Simulation summary

Compound  System  Theory  Remark  Result
pristine TiN(100)  reaction MoCl5 → MoCl4* + Cl* at a full inhibitor layer of iodoethane (bound by EtI → C2H5* + I*; 1.7 per nm²), cell footprint 1.78 nm², gas pressure set to 10 Pa  transition-state theory on r2SCAN+rVV10  not checked against measurements; its electronic state is in doubt; the inhibitors move aside, over an unknown barrier; with estimated vibrations  Arrhenius activation energy of the reaction from the adsorbed state (400 °C) 1.03 eV; log10 of the prefactor of the reaction from the adsorbed state in s⁻¹ (400 °C) 13.2; log10 of the rate constant of the reaction from the adsorbed state in s⁻¹ (400 °C) 5.5; log10 of the reverse rate constant in s⁻¹ (400 °C) 6.5; log10 of the forward rate per site in s⁻¹, ignoring the reverse reaction (400 °C) 4.1
OH-terminated amorphous HfO₂ (6.7 OH nm⁻²)  reaction Hf(NMe2)4 → HfC8H24N4(H)* (in which the surface's O-H bond parts, with what it took from the surface in brackets; Hf(NMe2)4 = tetrakis(dimethylamido)hafnium) at a full inhibitor layer of 1-hexyne (bound by BuCCH + OH* → C6H9* + H2O; 5.0 per nm²), less one molecule per cell,, cell footprint 1.19 nm², gas pressure set to 10 Pa  transition-state theory on HSE06-D3(BJ)//r2SCAN+rVV10  not checked against measurements; from a constrained structure, not a true saddle; one patch of a glass that a learned potential made; the top may be a constrained point on the way into the layer; with estimated vibrations  Arrhenius activation energy of the reaction from the adsorbed state (250 °C) 0.55 eV; log10 of the rate constant of the reaction from the adsorbed state in s⁻¹ (250 °C) 2.2; log10 of the reverse rate constant in s⁻¹ (250 °C) 9.5; log10 of the forward rate per site in s⁻¹, ignoring the reverse reaction (250 °C) -5.8
amorphous Si₃N₄ with 4.3 NH₂ and 4.3 NH per 100 Å² of surface  reaction Ru(tmm)(CO)3 → Ru(tmm)(CO)2* + CO (Ru(tmm)(CO)3 = tricarbonyl(trimethylenemethane)ruthenium) at a full inhibitor layer of pinacolborane (bound by HBpin + H* → BC6H12O2* + H2; 1.7 per nm²), less one molecule per cell,, cell footprint 1.16 nm², gas pressure set to 10 Pa  transition-state theory on HSE06-D3(BJ)//r2SCAN+rVV10  not checked against measurements; an unconfirmed saddle; its edge-sharing tetrahedra may be unusually reactive; one patch of a glass that a learned potential made; the slab has a lower form; with estimated vibrations  Arrhenius activation energy of the reaction from the adsorbed state (250 °C) 1.76 eV; log10 of the rate constant of the reaction from the adsorbed state in s⁻¹ (250 °C) -3.4; log10 of the reverse rate constant in s⁻¹ (250 °C) 2.6; log10 of the reaction probability per collision (250 °C) -13.5
W native oxide, modeled as a-WO₃ with 4.1 OH/nm²  reaction O-H* + MoCl5 → O-MoCl4* + HCl at a full inhibitor layer of trimethoxy(propyl)silane (bound by Si(nPr)(OMe)3 + H* → SiC5H13O2* + CH4O; 2.0 per nm²), less one molecule per cell,, cell footprint 1.46 nm², gas pressure set to 10 Pa  transition-state theory on rev-vdW-DF2//r2SCAN+rVV10  not checked against measurements; from a constrained structure, not a true saddle; one patch of a glass that a learned potential made; with estimated vibrations  Arrhenius activation energy of the reaction from the adsorbed state (400 °C) 0.96 eV; log10 of the rate constant of the reaction from the adsorbed state in s⁻¹ (400 °C) 6.0; log10 of the reaction probability per collision (400 °C) -5.6